First-principles data

r2SCAN run on praseodymium(III) oxide [P-3m1, no. 164] finished: largest spin moment on one atom = 1.842 μB
rVV10 run on Mn2Co4SnSb [R-3m, no. 166] finished: largest spin moment on one atom = 3.279 μB
PBE+U run on Sr3Ti4Cr2O15 [C2, no. 5] finished: largest spin moment on one atom = 2.170 μB
TPSS run on TlMnF3 [Pm-3m], +1.5% uniaxial strain along [001] finished: largest spin moment on one atom = 4.488 μB [measured: unstrained TlMnF3 (cubic perovskite, Pm-3m): ordered moment = 4.9 μB (for Mn, 4.2 K, neutron diffraction)]
PBE run on MnCr2O4 [Fd-3m] (remark: not the ground state) finished: largest spin moment on one atom = 4.337 μB
HSE06 run on orthorhombic iron(II) selenide [Cmme, no. 67], +0.75% biaxial strain in the (001) plane finished: largest spin moment on one atom = 3.188 μB
HSE06 run on TiHf2NbO8 [Cmm2, no. 35] finished: largest spin moment on one atom = 0.805 μB
HSE06 run on Cr2SbTe [P-6m2, no. 187] finished: largest spin moment on one atom = 3.762 μB